Simulation summary

At the r2SCAN+SOC level, AlGe2MgY (P3m1) shows a density of states within about 0.4 eV of the Fermi energy of 0.132 states/eV per atom.
According to DFT-PBEsol, CaY8 (I4/mmm) has a density of states within about 0.2 eV of the Fermi energy of 1.608 states/eV per atom, a Voigt–Reuss–Hill shear modulus of 21.62 GPa, a VRH-averaged elastic modulus E of 54.47 GPa, a C11 of 70.21 GPa, a C12 of 12.98 GPa and a C13 of 29.72 GPa.
At the DFT (r2SCAN) level, AlAs2B3P2 (P3m1) shows a density of states within about 0.4 eV of the Fermi energy of 0.119 states/eV per atom.
At the rev-vdW-DF2 level, Se5Sn4Te3Zn4 (Cmm2) shows a mean atomic volume of 28.4 Å3/atom.